Relaxed structures from a DFT study of Ta(NMe2)5 adsorbed on fluorinated wurtzite ZnO(10-10), with 11.9 F per nm²

They can include metastable forms and reference structures, such as a clean host or a free molecule. Learned potentials proposed many of the starting structures, and made any amorphous part.

A slab (C10F48H30N5O72TaZn96), relaxed in r2SCAN+rVV10 with the first 108 atoms held:
262
Lattice="13.9097 0 0 -5.8234 14.46 0 0 0 37" pbc="T T F"
F 13.657 0.016 5
F 5.731 2.426 5
F 11.716 4.836 5
F 3.79 7.246 5
F 9.775 9.656 5
F 1.849 12.066 5
F 2.727 1.533 5.566
F 8.711 3.943 5.566
F 0.785 6.353 5.566
F 6.77 8.763 5.566
F -1.156 11.173 5.566
F 4.829 13.583 5.566
Zn 1.245 0.408 6.164
Zn 7.229 2.818 6.164
Zn -0.696 5.228 6.164
Zn 5.288 7.638 6.164
Zn -2.637 10.048 6.164
Zn 3.347 12.458 6.164
Zn 4.421 1.987 6.353
Zn 10.405 4.397 6.353
Zn 2.48 6.807 6.353
Zn 8.464 9.217 6.353
Zn 0.539 11.627 6.353
Zn 6.523 14.037 6.353
O 8.132 1.248 6.753
O 0.207 3.658 6.753
O 6.191 6.068 6.753
O -1.734 8.478 6.753
O 4.25 10.888 6.753
O -3.675 13.298 6.753
F 5.126 0.111 6.923
F 11.11 2.521 6.923
F 3.185 4.931 6.923
F 9.169 7.341 6.923
F 1.244 9.751 6.923
F 7.228 12.161 6.923
Zn 7.046 0.009 7.645
O 13.606 0.582 7.563
Zn -0.88 2.418 7.645
O 5.681 2.992 7.563
Zn 5.105 4.829 7.645
O 11.665 5.402 7.563
Zn -2.821 7.239 7.645
O 3.74 7.812 7.563
Zn 3.163 9.649 7.645
O 9.724 10.222 7.563
Zn -4.762 12.059 7.645
O 1.798 12.632 7.563
Zn 9.713 1.339 7.679
Zn 1.788 3.749 7.679
Zn 7.772 6.159 7.679
Zn -0.153 8.569 7.679
Zn 5.831 10.979 7.679
Zn -2.094 13.389 7.679
F 2.922 2.118 7.988
F 8.906 4.528 7.988
F 0.981 6.938 7.988
F 6.965 9.348 7.988
F -0.961 11.758 7.988
F 5.024 14.168 7.988
Zn 13.888 0.024 9.412
Zn 5.962 2.434 9.412
Zn 11.947 4.844 9.412
Zn 4.021 7.254 9.412
Zn 10.005 9.664 9.412
Zn 2.08 12.074 9.412
O 6.696 0.603 9.505
O 12.681 3.013 9.505
O 4.755 5.423 9.505
O 10.739 7.833 9.505
O 2.814 10.243 9.505
O 8.798 12.653 9.505
O 9.691 1.833 9.573
O 1.766 4.242 9.573
O 7.75 6.652 9.573
O -0.175 9.062 9.573
O 5.809 11.473 9.573
O -2.116 13.883 9.573
Zn 3 1.22 9.766
Zn 8.985 3.63 9.766
Zn 1.059 6.04 9.766
Zn 7.043 8.45 9.766
Zn -0.882 10.86 9.766
Zn 5.102 13.27 9.766
Zn 8.406 0.615 10.447
Zn 11.454 1.827 10.44
Zn 0.481 3.025 10.447
Zn 3.529 4.237 10.44
Zn 6.465 5.435 10.447
Zn 9.513 6.647 10.44
Zn -1.46 7.845 10.447
Zn 1.588 9.057 10.44
Zn 4.524 10.255 10.447
Zn 7.572 11.467 10.44
Zn -3.401 12.665 10.447
Zn -0.353 13.877 10.44
O 12.227 0.025 10.519
O 1.209 1.193 10.48
O 4.302 2.435 10.519
O 7.193 3.603 10.48
O 10.286 4.845 10.519
O -0.732 6.013 10.48
O 2.361 7.255 10.519
O 5.252 8.423 10.48
O 8.345 9.665 10.519
O -2.673 10.833 10.48
O 0.42 12.075 10.519
O 3.311 13.243 10.48
O 5.255 0.024 12.301
Zn 1.439 0.62 12.347
O 8.142 1.167 12.316
O 11.214 2.413 12.3
Zn 7.434 3.001 12.338
O 3.329 4.808 12.325
O 6.231 6.004 12.34
O 9.332 7.235 12.316
Zn 5.482 7.833 12.348
O -1.693 8.406 12.346
O 1.402 9.637 12.317
Zn -2.437 10.229 12.346
O 4.272 10.807 12.335
O 7.347 12.071 12.295
Zn 3.533 12.636 12.336
O -3.662 13.246 12.337
Zn 4.51 1.84 12.389
O 0.231 3.591 12.367
Zn 10.524 4.255 12.379
Zn -0.522 5.436 12.354
Zn 2.601 6.641 12.364
Zn 8.582 9.045 12.375
Zn 0.663 11.453 12.372
Zn 6.641 13.898 12.375
Zn -1.854 13.234 13.018
Zn 9.93 1.198 13.066
Zn 2.011 3.637 13.124
Zn 8.028 6.018 13.054
Zn 0.088 8.445 13.087
Zn 6.07 10.839 13.05
O 8.734 4.214 13.218
O 0.816 6.637 13.194
O 6.794 9.04 13.219
O -1.127 11.447 13.194
O 4.848 13.856 13.19
O 2.721 1.818 13.302
O 5.752 3.002 13.324
O 11.712 5.447 13.334
O 3.805 7.81 13.343
O -4.121 10.232 13.316
O 1.863 12.637 13.341
O -0.233 0.637 13.353
Zn 12.864 2.442 13.417
Zn 5.013 4.825 13.397
Zn 3.06 9.64 13.42
Zn 9.021 12.035 13.368
Zn 1.103 14.458 13.384
Zn 10.979 7.274 13.456
F 7.936 6.897 14.844
F -1.878 14.011 14.838
F 9.479 1.867 14.87
F 2.008 4.546 14.929
F -0.044 9.385 14.857
F 5.821 11.589 14.865
Zn 2.833 1.212 15.134
Zn 8.804 3.753 15.114
Zn 0.854 6.166 15.088
Zn 6.817 8.561 15.112
Zn -1.134 11.09 15.122
Zn 4.858 13.326 15.058
Zn -5.756 14.398 15.137
O 6.718 0.558 15.234
Zn 6.2 2.408 15.154
O 12.315 2.951 15.18
Zn -1.822 4.813 15.209
Zn 4.148 7.185 15.189
Zn -3.77 9.803 15.226
Zn 2.23 12.066 15.202
O 8.602 12.526 15.181
O 4.766 5.355 15.262
O 10.681 7.941 15.279
O 2.782 10.214 15.264
F 12.088 0.059 15.794
F 4.286 2.345 15.841
F 10.124 5.001 15.883
O -0.779 6.186 15.915
F 2.225 7.346 15.898
F 0.327 12.15 15.944
F 8.225 9.679 15.956
O -2.753 11.177 15.995
O 7.235 3.658 16.088
O 5.253 8.415 16.067
O 3.347 13.282 16.1
O 1.528 0.477 16.276
Zn 3.596 4.228 16.407
Zn 8.349 0.492 16.524
Zn 11.521 1.908 16.504
Zn 9.447 6.868 16.456
Zn 1.518 9.231 16.462
Zn 7.54 11.57 16.508
Zn -3.607 12.832 16.548
Zn -0.275 14.073 16.52
Zn 6.326 5.233 16.647
Zn -1.659 7.721 16.586
Zn 4.356 10.005 16.614
F 2.158 3.226 17.181
F 9.854 1.539 17.322
F 7.775 6.377 17.292
F -0.158 8.765 17.288
F 5.897 11.008 17.313
F -1.932 13.702 17.355
H -0.484 3.859 17.539
F 6.91 0.15 17.811
Zn 1.2 1.596 17.786
F 4.829 4.758 17.815
F 10.813 7.202 17.81
F 2.859 9.633 17.813
F 8.876 12.216 17.79
F 12.997 1.74 17.88
H 6.731 13.353 18.06
H 11.204 0.014 18.345
H 0.474 5.112 18.329
H -1.278 5.255 18.294
C -0.457 4.53 18.395
C 6.048 13.759 18.823
H 9.553 3.331 19.05
H 5.439 12.919 19.175
H 2.897 0.057 19.448
H 11.035 4.248 19.403
H -4.553 13.812 19.504
N 1.31 1.464 19.725
H 3.254 2.358 19.682
N -0.544 3.824 19.654
H 9.273 1.122 19.759
C 10.333 3.519 19.798
C 1.913 0.124 19.925
N 6.778 14.364 19.912
H 1.91 3.48 19.967
Ta 12.97 1.889 20.166
N 11.003 2.275 20.155
C 2.285 2.481 20.179
H 7.729 12.534 20.381
C 9.984 1.315 20.57
H 0.446 5.41 20.637
H -1.314 5.538 20.635
H 9.835 3.96 20.674
C -0.481 4.825 20.718
H 10.436 0.378 20.884
C 7.179 13.348 20.871
H -3.761 14.363 20.989
H 2.46 2.395 21.257
H 9.409 1.723 21.413
H 6.296 12.902 21.351
H -0.511 4.369 21.704
H 7.814 13.762 21.653
N -0.744 1.947 22.135
H 1.165 1.054 22.239
H 11.303 2.846 22.53
C 0.417 1.502 22.886
C 12.163 2.45 23.064
H 0.883 2.34 23.421
H 0.126 0.756 23.637
H 11.829 1.653 23.74
H 12.586 3.249 23.688

A slab (C10F48H30N5O72TaZn96), relaxed in r2SCAN+rVV10 with the first 108 atoms held:
262
Lattice="13.9097 0 0 -5.8234 14.46 0 0 0 37" pbc="T T F"
F 13.657 0.016 5
F 5.731 2.426 5
F 11.716 4.836 5
F 3.79 7.246 5
F 9.775 9.656 5
F 1.849 12.066 5
F 2.727 1.533 5.566
F 8.711 3.943 5.566
F 0.785 6.353 5.566
F 6.77 8.763 5.566
F -1.156 11.173 5.566
F 4.829 13.583 5.566
Zn 1.245 0.408 6.164
Zn 7.229 2.818 6.164
Zn -0.696 5.228 6.164
Zn 5.288 7.638 6.164
Zn -2.637 10.048 6.164
Zn 3.347 12.458 6.164
Zn 4.421 1.987 6.353
Zn 10.405 4.397 6.353
Zn 2.48 6.807 6.353
Zn 8.464 9.217 6.353
Zn 0.539 11.627 6.353
Zn 6.523 14.037 6.353
O 8.132 1.248 6.753
O 0.207 3.658 6.753
O 6.191 6.068 6.753
O -1.734 8.478 6.753
O 4.25 10.888 6.753
O -3.675 13.298 6.753
F 5.126 0.111 6.923
F 11.11 2.521 6.923
F 3.185 4.931 6.923
F 9.169 7.341 6.923
F 1.244 9.751 6.923
F 7.228 12.161 6.923
Zn 7.046 0.009 7.645
O 13.606 0.582 7.563
Zn -0.88 2.418 7.645
O 5.681 2.992 7.563
Zn 5.105 4.829 7.645
O 11.665 5.402 7.563
Zn -2.821 7.239 7.645
O 3.74 7.812 7.563
Zn 3.163 9.649 7.645
O 9.724 10.222 7.563
Zn -4.762 12.059 7.645
O 1.798 12.632 7.563
Zn 9.713 1.339 7.679
Zn 1.788 3.749 7.679
Zn 7.772 6.159 7.679
Zn -0.153 8.569 7.679
Zn 5.831 10.979 7.679
Zn -2.094 13.389 7.679
F 2.922 2.118 7.988
F 8.906 4.528 7.988
F 0.981 6.938 7.988
F 6.965 9.348 7.988
F -0.961 11.758 7.988
F 5.024 14.168 7.988
Zn 13.888 0.024 9.412
Zn 5.962 2.434 9.412
Zn 11.947 4.844 9.412
Zn 4.021 7.254 9.412
Zn 10.005 9.664 9.412
Zn 2.08 12.074 9.412
O 6.696 0.603 9.505
O 12.681 3.013 9.505
O 4.755 5.423 9.505
O 10.739 7.833 9.505
O 2.814 10.243 9.505
O 8.798 12.653 9.505
O 9.691 1.833 9.573
O 1.766 4.242 9.573
O 7.75 6.652 9.573
O -0.175 9.062 9.573
O 5.809 11.473 9.573
O -2.116 13.883 9.573
Zn 3 1.22 9.766
Zn 8.985 3.63 9.766
Zn 1.059 6.04 9.766
Zn 7.043 8.45 9.766
Zn -0.882 10.86 9.766
Zn 5.102 13.27 9.766
Zn 8.406 0.615 10.447
Zn 11.454 1.827 10.44
Zn 0.481 3.025 10.447
Zn 3.529 4.237 10.44
Zn 6.465 5.435 10.447
Zn 9.513 6.647 10.44
Zn -1.46 7.845 10.447
Zn 1.588 9.057 10.44
Zn 4.524 10.255 10.447
Zn 7.572 11.467 10.44
Zn -3.401 12.665 10.447
Zn -0.353 13.877 10.44
O 12.227 0.025 10.519
O 1.209 1.193 10.48
O 4.302 2.435 10.519
O 7.193 3.603 10.48
O 10.286 4.845 10.519
O -0.732 6.013 10.48
O 2.361 7.255 10.519
O 5.252 8.423 10.48
O 8.345 9.665 10.519
O -2.673 10.833 10.48
O 0.42 12.075 10.519
O 3.311 13.243 10.48
O 5.253 0.024 12.302
Zn 1.439 0.619 12.347
O 8.141 1.166 12.316
O 11.213 2.413 12.3
Zn 7.433 3.001 12.339
O 3.329 4.808 12.326
O 6.23 6.004 12.341
O 9.331 7.236 12.316
Zn 5.482 7.833 12.348
O -1.694 8.406 12.346
O 1.401 9.637 12.317
Zn -2.438 10.229 12.346
O 4.272 10.806 12.335
O 7.346 12.071 12.295
Zn 3.532 12.635 12.336
O -3.663 13.245 12.338
Zn 4.509 1.84 12.389
O 0.231 3.591 12.367
Zn 10.523 4.254 12.379
Zn -0.523 5.436 12.354
Zn 2.601 6.641 12.364
Zn 8.581 9.045 12.375
Zn 0.662 11.453 12.372
Zn 6.64 13.898 12.376
Zn -1.855 13.234 13.019
Zn 9.929 1.197 13.065
Zn 2.01 3.637 13.124
Zn 8.028 6.019 13.053
Zn 0.088 8.445 13.088
Zn 6.07 10.839 13.05
O 8.733 4.214 13.218
O 0.816 6.637 13.194
O 6.794 9.04 13.219
O -1.128 11.447 13.194
O 4.847 13.855 13.189
O 2.72 1.817 13.302
O 5.751 3.002 13.324
O 11.711 5.447 13.333
O 3.805 7.809 13.343
O -4.121 10.233 13.316
O 1.862 12.637 13.341
O -0.234 0.637 13.353
Zn 12.864 2.442 13.416
Zn 5.012 4.825 13.397
Zn 3.059 9.639 13.42
Zn 9.02 12.036 13.369
Zn 1.102 14.457 13.384
Zn 10.978 7.274 13.455
F 7.936 6.897 14.844
F -1.883 14.011 14.839
F 9.477 1.868 14.867
F 2.007 4.544 14.929
F -0.045 9.384 14.857
F 5.821 11.59 14.865
Zn 2.829 1.214 15.136
Zn 8.802 3.753 15.113
Zn 0.854 6.165 15.088
Zn 6.817 8.562 15.112
Zn -1.136 11.088 15.122
Zn 4.856 13.325 15.057
Zn -5.757 14.4 15.138
O 6.714 0.558 15.234
Zn 6.197 2.408 15.155
O 12.315 2.952 15.179
Zn -1.823 4.814 15.208
Zn 4.147 7.184 15.188
Zn -3.77 9.803 15.226
Zn 2.228 12.063 15.202
O 8.603 12.528 15.182
O 4.765 5.355 15.262
O 10.68 7.941 15.279
O 2.781 10.212 15.264
F 12.085 0.059 15.791
F 4.282 2.346 15.843
F 10.123 5 15.882
O -0.779 6.186 15.915
F 2.224 7.344 15.899
F 0.325 12.15 15.944
F 8.225 9.679 15.956
O -2.753 11.177 15.996
O 7.234 3.657 16.088
O 5.253 8.415 16.067
O 3.344 13.279 16.099
O 1.524 0.483 16.279
Zn 3.595 4.229 16.409
Zn 8.344 0.488 16.522
Zn 11.515 1.907 16.499
Zn 9.446 6.868 16.456
Zn 1.517 9.229 16.462
Zn 7.541 11.57 16.508
Zn -3.608 12.832 16.549
Zn -0.28 14.072 16.52
Zn 6.326 5.234 16.647
Zn -1.66 7.721 16.586
Zn 4.355 10.004 16.614
F 2.154 3.234 17.187
F 9.85 1.532 17.316
F 7.774 6.377 17.292
F -0.159 8.764 17.289
F 5.898 11.004 17.313
F -1.937 13.704 17.357
H -0.48 3.859 17.543
F 6.906 0.146 17.81
Zn 1.193 1.605 17.787
F 4.829 4.759 17.816
F 10.812 7.202 17.81
F 2.859 9.632 17.813
F 8.876 12.216 17.792
F 12.986 1.74 17.88
H 6.738 13.348 18.054
H 11.203 0 18.337
H -1.31 5.244 18.277
C -0.481 4.532 18.399
H 0.442 5.127 18.353
C 6.051 13.749 18.816
H 9.512 3.296 19.043
H 5.446 12.906 19.168
H 10.99 4.223 19.383
H 2.901 0.101 19.465
H -4.539 13.833 19.508
H 9.262 1.079 19.733
N 1.292 1.486 19.727
H 3.226 2.405 19.694
N -0.586 3.826 19.656
C 10.295 3.492 19.786
C 1.912 0.154 19.934
N 6.776 14.358 19.905
H 1.865 3.509 19.969
N 10.975 2.253 20.143
Ta 12.946 1.887 20.162
C 2.252 2.516 20.185
H 7.75 12.538 20.367
C 9.964 1.282 20.551
H -1.392 5.538 20.611
H 9.799 3.933 20.663
C -0.559 4.828 20.72
H 0.368 5.416 20.668
H 10.424 0.35 20.87
C 7.191 13.344 20.86
H -3.768 14.396 21
H 2.422 2.435 21.264
H 6.313 12.886 21.339
H 9.376 1.684 21.387
H 7.821 13.763 21.643
H -0.619 4.373 21.705
N -0.781 1.942 22.133
H 1.144 1.086 22.245
H 11.244 2.797 22.523
C 0.384 1.516 22.889
C 12.11 2.418 23.059
H 0.831 2.361 23.43
H 0.102 0.761 23.635
H 11.789 1.61 23.729
H 12.511 3.222 23.69

A slab (C10F48H30N5O72TaZn96), relaxed in r2SCAN+rVV10 with the first 108 atoms held:
262
Lattice="13.9097 0 0 -5.8234 14.46 0 0 0 37" pbc="T T F"
F 13.657 0.016 5
F 5.731 2.426 5
F 11.716 4.836 5
F 3.79 7.246 5
F 9.775 9.656 5
F 1.849 12.066 5
F 2.727 1.533 5.566
F 8.711 3.943 5.566
F 0.785 6.353 5.566
F 6.77 8.763 5.566
F -1.156 11.173 5.566
F 4.829 13.583 5.566
Zn 1.245 0.408 6.164
Zn 7.229 2.818 6.164
Zn -0.696 5.228 6.164
Zn 5.288 7.638 6.164
Zn -2.637 10.048 6.164
Zn 3.347 12.458 6.164
Zn 4.421 1.987 6.353
Zn 10.405 4.397 6.353
Zn 2.48 6.807 6.353
Zn 8.464 9.217 6.353
Zn 0.539 11.627 6.353
Zn 6.523 14.037 6.353
O 8.132 1.248 6.753
O 0.207 3.658 6.753
O 6.191 6.068 6.753
O -1.734 8.478 6.753
O 4.25 10.888 6.753
O -3.675 13.298 6.753
F 5.126 0.111 6.923
F 11.11 2.521 6.923
F 3.185 4.931 6.923
F 9.169 7.341 6.923
F 1.244 9.751 6.923
F 7.228 12.161 6.923
Zn 7.046 0.009 7.645
O 13.606 0.582 7.563
Zn -0.88 2.418 7.645
O 5.681 2.992 7.563
Zn 5.105 4.829 7.645
O 11.665 5.402 7.563
Zn -2.821 7.239 7.645
O 3.74 7.812 7.563
Zn 3.163 9.649 7.645
O 9.724 10.222 7.563
Zn -4.762 12.059 7.645
O 1.798 12.632 7.563
Zn 9.713 1.339 7.679
Zn 1.788 3.749 7.679
Zn 7.772 6.159 7.679
Zn -0.153 8.569 7.679
Zn 5.831 10.979 7.679
Zn -2.094 13.389 7.679
F 2.922 2.118 7.988
F 8.906 4.528 7.988
F 0.981 6.938 7.988
F 6.965 9.348 7.988
F -0.961 11.758 7.988
F 5.024 14.168 7.988
Zn 13.888 0.024 9.412
Zn 5.962 2.434 9.412
Zn 11.947 4.844 9.412
Zn 4.021 7.254 9.412
Zn 10.005 9.664 9.412
Zn 2.08 12.074 9.412
O 6.696 0.603 9.505
O 12.681 3.013 9.505
O 4.755 5.423 9.505
O 10.739 7.833 9.505
O 2.814 10.243 9.505
O 8.798 12.653 9.505
O 9.691 1.833 9.573
O 1.766 4.242 9.573
O 7.75 6.652 9.573
O -0.175 9.062 9.573
O 5.809 11.473 9.573
O -2.116 13.883 9.573
Zn 3 1.22 9.766
Zn 8.985 3.63 9.766
Zn 1.059 6.04 9.766
Zn 7.043 8.45 9.766
Zn -0.882 10.86 9.766
Zn 5.102 13.27 9.766
Zn 8.406 0.615 10.447
Zn 11.454 1.827 10.44
Zn 0.481 3.025 10.447
Zn 3.529 4.237 10.44
Zn 6.465 5.435 10.447
Zn 9.513 6.647 10.44
Zn -1.46 7.845 10.447
Zn 1.588 9.057 10.44
Zn 4.524 10.255 10.447
Zn 7.572 11.467 10.44
Zn -3.401 12.665 10.447
Zn -0.353 13.877 10.44
O 12.227 0.025 10.519
O 1.209 1.193 10.48
O 4.302 2.435 10.519
O 7.193 3.603 10.48
O 10.286 4.845 10.519
O -0.732 6.013 10.48
O 2.361 7.255 10.519
O 5.252 8.423 10.48
O 8.345 9.665 10.519
O -2.673 10.833 10.48
O 0.42 12.075 10.519
O 3.311 13.243 10.48
O 5.253 0.017 12.307
Zn 1.433 0.614 12.347
O 8.135 1.166 12.318
O 11.213 2.41 12.293
Zn 7.427 3.005 12.341
O 3.34 4.817 12.321
O 6.235 6.006 12.341
O 9.331 7.242 12.319
Zn 5.484 7.831 12.345
O -1.697 8.409 12.348
O 1.395 9.639 12.318
Zn -2.447 10.232 12.343
O 4.278 10.813 12.345
O 7.372 12.068 12.306
Zn 3.529 12.641 12.34
O -3.654 13.244 12.337
Zn 4.519 1.838 12.383
O 0.228 3.582 12.364
Zn 10.525 4.249 12.379
Zn -0.517 5.423 12.35
Zn 2.603 6.642 12.367
Zn 8.584 9.055 12.373
Zn 0.646 11.454 12.37
Zn 6.635 13.887 12.375
Zn 9.931 1.193 13.047
Zn 6.078 10.842 13.043
Zn -1.859 13.249 13.047
Zn 2.017 3.636 13.096
Zn 8.028 6.026 13.062
Zn 0.094 8.423 13.071
O 8.732 4.22 13.213
O 0.819 6.621 13.205
O 6.795 9.042 13.216
O -1.141 11.45 13.211
O 4.845 13.852 13.208
O -0.242 0.614 13.35
O 2.729 1.822 13.258
O 5.748 3.004 13.335
O -2.185 5.427 13.343
O 3.808 7.815 13.341
O -4.128 10.247 13.331
O 1.852 12.636 13.334
Zn 6.922 0.002 13.388
Zn 12.868 2.422 13.407
Zn 5.014 4.831 13.401
Zn 10.988 7.244 13.437
Zn 3.056 9.638 13.414
Zn 9.033 12.069 13.4
F 9.492 1.863 14.846
F 5.969 11.686 14.846
F 2.03 4.515 14.903
F 7.923 6.899 14.862
F -0.028 9.326 14.858
F -1.973 14.072 14.857
Zn 2.774 1.322 15.126
Zn 8.794 3.728 15.097
Zn 0.866 6.12 15.096
Zn 6.82 8.574 15.11
Zn -1.134 11.002 15.109
Zn 4.847 13.345 15.084
Zn 0.077 0.025 15.184
O 6.646 0.547 15.238
Zn 6.158 2.411 15.175
O 12.281 2.908 15.162
Zn -1.808 4.772 15.216
Zn 4.169 7.222 15.192
Zn -3.78 9.709 15.2
Zn 2.191 12.03 15.182
O 8.74 12.627 15.24
O 4.808 5.399 15.262
O 10.699 7.865 15.279
O 2.775 10.193 15.267
F 12.095 0.009 15.903
F 4.239 2.421 15.884
F 10.13 4.949 15.893
F 2.241 7.311 15.902
F 8.206 9.752 15.916
F 0.276 12.146 15.912
O -0.748 6.108 15.969
O 7.237 3.639 16.091
O 5.258 8.468 16.074
O -2.702 10.974 16.072
O 3.314 13.231 16.089
O 1.324 0.981 16.226
Zn 3.637 4.343 16.443
Zn 8.236 0.394 16.534
Zn 11.412 1.895 16.463
Zn 9.483 6.813 16.467
Zn 1.534 9.187 16.467
Zn 7.51 11.637 16.457
Zn -0.407 14.037 16.476
Zn 6.379 5.245 16.64
Zn -1.632 7.671 16.588
Zn 4.344 10.04 16.637
Zn -3.599 12.586 16.595
F 9.764 1.408 17.27
F 7.825 6.364 17.321
F -0.137 8.717 17.295
F 5.846 11.127 17.287
F -2.086 13.631 17.323
F 2.155 3.627 17.363
Zn 0.998 2.041 17.724
F 6.772 0.042 17.797
F 4.91 4.838 17.841
F 10.845 7.163 17.825
F 2.856 9.63 17.826
F 8.81 12.197 17.816
F 12.735 2.058 17.968
H 0.019 4.228 18.096
H -1.203 5.464 18.378
H 6.533 13.365 18.423
H 11.046 0.109 18.515
H 9.288 3.238 18.613
H 10.809 4.145 18.777
C -0.413 4.871 18.861
C 5.83 13.878 19.094
H 0.366 5.582 19.171
C 10.064 3.56 19.317
H -4.877 14.203 19.336
H 2.573 0.437 19.457
H 5.167 13.104 19.501
H 8.939 1.248 19.627
N 0.982 1.85 19.658
C 1.549 0.492 19.848
H 2.922 2.733 19.773
N 10.666 2.41 19.977
N -0.945 4.126 19.975
H 9.579 4.227 20.043
N 12.371 0.105 20.155
Ta 12.654 2.111 20.221
H 1.587 3.817 20.183
C 1.945 2.794 20.263
C 9.61 1.53 20.449
H -2.26 5.723 20.402
H 7.737 12.85 20.52
H 1.594 0.237 20.913
H 10.021 0.623 20.887
C -1.55 5.061 20.915
C 7.108 13.571 21.058
H 8.997 2.037 21.207
H 2.094 2.55 21.32
H -0.784 5.705 21.369
H 6.299 12.997 21.531
H 11.83 4.536 21.709
H 7.706 14.038 21.838
N 12.867 2.135 22.193
H 0.436 3.632 22.271
H 11.339 0.738 22.577
C -0.123 2.98 22.937
C 11.994 1.422 23.11
H 0.586 2.373 23.515
H -0.674 3.608 23.649
H 11.372 2.129 23.674
H 12.58 0.845 23.837
